DFT results

| Crystal | Symmetry | Theory | Result |
|---|---|---|---|
| SnNiY | Pnma | DFT (PBE) | heat of formation -0.69 eV atom⁻¹ |
| V₂TiCl₆ | C2/c | r²SCAN+rVV10 | atomic volume 21.1 Å³ per atom |
| ZrNbAl | P63/mmc | DFT (r2SCAN) | ρ 6.26 g/cc; cohesive energy of the solid 5.53 eV atom⁻¹; DOS(EF) 0.303 per eV per atom |
| ZnNiY | P6₃/mmc | DFT (r2SCAN) | atomic volume 18.3 Å³ per atom |